crystal & space group & system & method & remark & result \\
\hline
LaFe4Al8 & C2/m & - & HSE06 & - & near-Fermi-level density of states (DOS, window half-width ≈ 0.4 eV) 0.298 states/eV per atom; spin polarization around the Fermi energy -24.80 %; largest on-site spin moment 2.849 Bohr magnetons \\
CaPdAu & C2/m, no. 12 & Vac(Ca)⁰ center, periodic cell with 36 atoms & r²SCAN & - & average outward relaxation of the first-neighbor shell around the defect -0.086 Å; largest atomic shift in the host crystal 0.737 Å \\
In5NP4 & R3m & (11-20) surface, 4.0 Å film & PET-MAD-S 1.6+D3(BJ) (machine-learned potential) & - & E_surf 0.64 J/m2 \\
Zr2NbBi & P4/mmm & (110) surface, 15.5 Å film & vdW-DF-cx & doubtful: it includes the strain energy of another functional's geometry & E_surf 1.54 J/m2 \\
Ba5Mg4In4(101) & C2/m, no. 12 & thickness t = 14.1 Å & HSE06 & - & theoretical energy gap 0.00 eV \\
MnCu3Al4 & P4/mmm & (110) surface, 4.1 Å film & HSE06 & doubtful: it includes the strain energy of another functional's geometry & E_surf 1.02 J/m2 \\
BaNiO2 & Cmcm, no. 63 & - & LC-ωPBE & - & theoretical largest spacing between adjacent energy levels near the Fermi level 7.648 eV; theoretical energy of the lowest unoccupied state relative to the highest occupied state 7.648 eV \\
CoCu & R-3m & (11-20) surface, 7.4 Å film & HSE06 & - & theoretical energy gap 0.00 eV \\
Rh6Al2B & Fm-3m, no. 225 & Sn(Al) center, 1 in every 8 substituted & OFR2 & - & near-Fermi-level density of states (DOS, window half-width ≈ 0.4 eV) 0.736 states/eV per atom \\
CuGa5 & I4/mcm, no. 140 & Ni(Cu) center, 1 in every 4 substituted & v2-sregTM & - & near-Fermi-level density of states (DOS, window half-width ≈ 0.4 eV) 0.275 states/eV per atom \\
InGa2AlSb4 & P-4m2, no. 115 & Vac(Ga)⁰ center, periodic cell with 32 atoms & r²SCAN+rVV10 & doubtful & cell spin magnetic moment 0.247 Bohr magnetons; largest on-site spin moment 0.024 Bohr magnetons \\
IrNi2Sb6(10-11) & P-31m, no. 162 & thickness t = 11.3 Å & r²SCAN & - & avg. NN distance rNN 2.532 Å; extent of the slab's atomic coordinates along the surface normal 10.33 Å; shortest interatomic distance 2.435 Å \\
ScZrSnC & P-6m2, no. 187 & Zr(Sc)⁰ center, periodic cell with 32 atoms & PBEsol & - & near-Fermi-level density of states (DOS, window half-width ≈ 0.4 eV) 0.328 states/eV per atom \\
CdZn2Se3(10-10) & P31m, no. 157 & thickness t = 18.4 Å & HSE06 & - & theoretical energy gap 2.31 eV \\
Pd3Zn2Al2 & R-3m & (0001) surface, 13.6 Å film & LDA & - & WF 4.03 eV \\
Sc5MnCu4(110) & P4/mmm, no. 123 & thickness t = 6.7 Å & LDA & doubtful & spin polarization around the Fermi energy -14.91 % \\
MnAsSe4 & - & neutral Se-on-As antisite in a sheet, 36-atom cell & PBEsol & - & near-Fermi-level density of states (DOS, window half-width ≈ 0.4 eV) 0.341 states/eV per atom; spin polarization around the Fermi energy 2.20 %; cell spin magnetic moment 14.01 Bohr magnetons; largest on-site spin moment 2.595 Bohr magnetons \\
Pd8In(110) & I4/mmm, no. 139 & thickness t = 5.9 Å & LDA & - & WF 5.27 eV \\
La2ZnGe & Fm-3m, no. 225 & Ca(La) center, 1 in every 16 substituted & r²SCAN & - & substitution energy E_sub 0.20 eV \\
Sr2Pt4Si3 & C2, no. 5 & Sr(Pt)⁰ center (4-fold site), 36-atom supercell, elemental reference states & SevenNet-l3i5 (machine-learned potential) & - & formation energy 2.19 eV \\
LaRhGeO(100) & P4/nmm, no. 129 & thickness t = 8.2 Å & WC & doubtful & near-Fermi-level density of states (DOS, window half-width ≈ 0.2 eV) 0.360 states/eV per atom \\
Nb5Si3 & Fmmm, no. 69 & W(Nb) center (4-fold site), 1 in every 20 substituted & HSE03 & - & near-Fermi-level density of states (DOS, window half-width ≈ 0.4 eV) 0.380 states/eV per atom \\
TaBSe & R-3m, no. 166 & free-standing 2D crystal, 1-layer slab & LDA & - & near-Fermi-level density of states (DOS, window half-width ≈ 0.2 eV) 0.209 states/eV per atom \\
CdZn4Se4Te & R3m & - & Stillinger-Weber (force field) & - & lowest zone-center optical phonon frequency (negative if imaginary) 36.94 cm^-1 \\